Simulation summary

Task: estimate the GW (G0W0@r2SCAN) result for ZnKSb (space group P-6m2, no. 187).
Answer: calculated energy band gap 1.31 eV

Q: What does PET-OMAD-S (machine-learned potential) give for a neutral Tl-on-Ta antisite defect (TlTa) in TaTl2KSe4 (space group I-42m, no. 121) (32-atom cell, μ_i = μ_i(pure element))?
A: The defect formation enthalpy ΔH_f is 3.19 eV.

Task: estimate the PBEsol+DMFT result for Ti3In (space group Fm-3m).
Answer: largest lasting magnetic moment of any d shell in the paramagnetic regime 0.973 μ_B, largest instantaneous d-shell magnetic moment 1.853 μ_B and mass enhancement factor 1.808

Task: estimate the r2SCAN+D4 result for Se substituting for I (site 3 of 3) in CuInBrI3 (space group P1) (1 in 15).
Answer: M_tot per cell 1 μ_B and maximum site-projected spin moment 0.329 μ_B

Task: estimate the r2SCAN meta-GGA result for Au5Pt (space group Cmmm, no. 65).
Answer: unit cell dimension a 4.172 angstrom, b 12.05 angstrom, lattice parameter c 4.085 angstrom, mass density 19.08 g/cc, mean NN distance 2.852 angstrom and minimum distance between any two atoms 2.846 angstrom

Task: estimate the r2SCAN meta-GGA result for a (10-10)-oriented slab of BiInO2 (roughly 9 angstroms thick, using the ordered phase's crystallographic axes, outermost bismuth atoms replaced by antimony) (remark: doubtful).
Answer: D(E) averaged from about 0.2 eV below to about 0.2 eV above E_F 0.170 states/eV per atom

Q: What does HSE06 hybrid DFT give for GaPdZr2(110) surface (space group P4/mmm, no. 123) (10.7-Å-thick slab)?
A: The electron work function is 3.80 eV.

Q: What does DFT (PBEsol) give for a (001)-oriented slab of Cu2Y3Mg4 (roughly 8 angstroms thick, using the ordered phase's crystallographic axes, outermost yttrium atoms replaced by lutetium)?
A: The electron work function is 3.34 eV.

Q: What does DFT (PBEsol) give for a S substitutional on P (SP) (site 1 of 2) in AlB3P2As2 (space group P3m1, no. 156) (1 out of 8)?
A: The D(E) averaged from about 0.4 eV below to about 0.4 eV above E_F is 0.233 states/eV per atom.

Task: estimate the DFT (PBEsol) result for IrCaP (space group P2_13, no. 198).
Answer: incompressibility 111 GPa

Q: What does DFT (PBEsol) give for AlCdSbSe (space group R3m, no. 160)?
A: The Θ_D (elastic) is 231.4 K.

Task: estimate the HSE06 hybrid DFT result for ZnAuNi2(100) surface (space group Pmmn, no. 59) (4.2-Å-thick slab).
Answer: D(E) averaged from about 0.2 eV below to about 0.2 eV above E_F 0.611 states/eV per atom